hydroxylated (-111) face of monoclinic-phase ZrO2 bearing 4.5 bridging OH groups per square nanometer, O atom (in C4H13N2OZr; bonded to H and Zr, and to Zr of the surface) of the adsorbed product of the step O-Zr(NMe2)3* + H2O → O-Zr(NMe2)2(OH)* + HNMe2 (earlier: Zr(NMe2)4 binds at O-H and loses NMe2 as HNMe2), at a coverage of 0.75/nm² by r2SCAN+rVV10 (remark: the product may have lower forms) -> r(O-H) 0.96 Å, r(O-Zr) 2.12 Å, d(O–Zr_surf) 2.22 Å, height z (z = 0 at the top heavy atom of the adsorbate-free surface) 0.9 Å
monoclinic HfO2 (-111) surface after fluorination (18.3 × 10¹⁴ F atoms/cm²), O atom (bonded to H and C, and to Hf of the surface; donating an H bond to F) of intact adsorbed MeOH, at a coverage of 0.76/nm² by r2SCAN+rVV10 (remark: the surface is metastable, as it has a lower form; a bond of the surface opens) -> r(O-H) 0.98 Å, r(O-C) 1.45 Å, d(O–Hf_surf) 2.24 Å, H-to-acceptor separation in the H bond donated to fluorine 1.60 Å, height z (z = 0 at the top heavy atom of the adsorbate-free surface) 0.0 Å
hydroxylated α-Al2O3(0001), with 15.3 bridging OH per nm², surface O atom (bonded to H and Al, and to Si of the adsorbate; donating 2 H bonds to O; 0.3 Å above the adsorbate-free surface's top heavy atom) beside intact adsorbed SiH2I2, coverage 0.73 per nm² by r2SCAN+rVV10 -> r(O-H) 1.00 Å, r(O-Al) 1.96 Å, d(O–Si_ads) 1.76 Å, shortest donated H-bond distance d(H···O) 1.93 Å
non-crystalline SiO2 carrying 4.1 OH per nm² of surface, surface O atom (bonded to H and Si, and to Ta of the adsorbate; donating an H bond to O; 0.1 Å below the adsorbate-free surface's top heavy atom) beside intact adsorbed TaCl5, at a coverage of 0.69/nm² by r2SCAN+rVV10 (remark: one small patch, and a learned potential made the glass; the surface is metastable, as it has a lower form) -> r(O-H) 1.02 Å, r(O-Si) 1.65 Å, d(O–Ta_ads) 2.24 Å, H-to-acceptor separation in the H bond donated to oxygen 1.51 Å
pristine Mo(110), O atom (bonded to H and C, and to Mo of the surface) of intact adsorbed CF3COOH, at a coverage of 0.89/nm² by r2SCAN+rVV10 -> r(O-H) 0.97 Å, r(O-C) 1.46 Å, d(O–Mo_surf) 2.24 Å, height z (z = 0 at the top heavy atom of the adsorbate-free surface) 2.2 Å